First-principles data

Q: What does r²SCAN+U give for MoO(OH) (No. 87)?
A: The V/N is 11.9 Å3/atom.